DFT results

crystal	case	functional	remark	result
RP-phase Sr5Ti4O13	(001) film at -2% biaxial strain, space group Ccce	r²SCAN+rVV10	not checked against measurements	average distance from Sr to its bonded neighbors 2.678 Å; shortest nearest-neighbour bond length at Sr sites 2.493 Å; effective coordination number (ECN) of strontium 10.2; largest strontium shift from the ideal position 0.04 Å; average distance from Ti to its bonded neighbors 1.937 Å; shortest nearest-neighbour bond length at Ti sites 1.911 Å
perovskite-type SrTiO3 in which zirconium replaces 1 of the titanium atoms in 4 formula units	(111)-oriented film under +2% biaxial strain, space group P1	r²SCAN+rVV10	not checked against measurements; for one orientation of the dopants	average distance from Sr to its bonded neighbors 2.758 Å; shortest nearest-neighbour bond length at Sr sites 2.560 Å; effective coordination number (ECN) of strontium 10.5; largest strontium shift from the ideal position 0.14 Å; average distance from Zr to its bonded neighbors 2.085 Å; shortest nearest-neighbour bond length at Zr sites 2.068 Å
ilmenite-type SrSnO3	stress-free, space group R-3	r²SCAN+rVV10	not checked against measurements; the ilmenite-type cell's phonons weren't tested	average distance from Sr to its bonded neighbors 2.495 Å; effective coordination number (ECN) of strontium 5.7; average distance from Sn to its bonded neighbors 2.090 Å; effective coordination number (ECN) of tin 6
perovskite SrTiO3	(110) film at 0% biaxial strain, space group R3c	r²SCAN+rVV10	not checked against measurements; its symmetry isn't settled	average distance from Sr to its bonded neighbors 2.743 Å; shortest nearest-neighbour bond length at Sr sites 2.647 Å; effective coordination number (ECN) of strontium 11.7; largest strontium shift from the ideal position 0.04 Å; average distance from Ti to its bonded neighbors 1.949 Å; shortest nearest-neighbour bond length at Ti sites 1.917 Å